At the hybrid DFT (HSE06) level, Rb3Ce2TbS6 (C2/m) (remark: 4f levels left out) shows a theoretical band-gap energy of 2.93 eV.
At the DFT (r2SCAN) level, MnCu5 (Cmmm) shows a Fermi-level DOS projected onto Mn 3d orbitals (per eV per Mn atom) of 0.39 and a Fermi-level DOS projected onto Cu 3d orbitals (per eV per Cu atom) of 0.097.
At the DFT (r2SCAN) level, Ba2RhIr3Sn4 (P-4m2) shows a real dielectric function ε1(633 nm) of -1.9 and an imaginary part of the dielectric function at 633 nm of 16.
At the DFT (r2SCAN) level, LaYNi2Si2 (P-3m1) shows a shear modulus of 39.2 GPa, a Young modulus of 104 GPa, a Poisson's ratio ν of 0.33, a density ρ of 5.76 g/cc, a B of 102 GPa and an A^U of 0.17.
According to DFT (r2SCAN), Tb3Ag3Ga8 (Immm) has a shortest Ga–Ga bond length of 2.49 angstrom, a nearest-neighbour Ag–Ga distance of 2.63 angstrom and a nearest-neighbour Tb–Ga distance of 3.07 angstrom.
According to hybrid DFT (HSE06), K3TaCl2F6 (P-3m1) has a theoretical band-gap energy of 5.32 eV.
According to r2SCAN+rVV10 shifted to the HSE06 gap, NaInNpS4 (Imma) has a theoretical excess of the optical onset over the energy gap of 0.21 eV, a direct absorption edge (α = 10 μm⁻¹) of 3.70 eV, a linear absorption coefficient (direct transitions, 589 nm) of 0.00 per μm and an ideal solar conversion efficiency of a 0.5 micron thick PV cell without phonon-assisted absorption of 9.8 %.
According to r2SCAN+rVV10, TaOCl2 (tantalum oxide dichloride) (C2/m) has a mean Bader charge on tantalum atoms of 2.38 e, a mean Bader charge on oxygen atoms of -1.19 e and a mean Bader charge on chlorine atoms of -0.59 e.
At the DFT (r2SCAN) level, EuCu4Al8 (I4/mmm) shows a cell volume per atom of 15.2 Å3/atom.
According to DFT (r2SCAN), Cs2RhCl2F4 (I4/mmm) has a Vzz(Cs) of 8.32 ×10²¹ V/m², a Cs quadrupolar asymmetry parameter ηQ of 0.00, a Cs quadrupolar coupling constant CQ (absolute value) of 0.690 MHz, a maximum cesium nuclear quadrupole resonance (NQR) frequency of 0.148 MHz, a Vzz(Rh) of -25.6 ×10²¹ V/m² and a Rh quadrupolar asymmetry parameter ηQ of 0.00.
At the r2SCAN+U level, MgMn4Si8O22 (P1) shows an electron effective mass me* at 2° from c of 4.8 mₑ and an electron effective mass at 19° from [110] of 19 mₑ.
According to DFT (r2SCAN), CaRhBN (P4/nmm) has a shear modulus of 70.8 GPa, a Young modulus of 183 GPa, a Poisson's ratio ν of 0.29, a density ρ of 5.37 g/cc, a B of 149 GPa and an A^U of 0.75.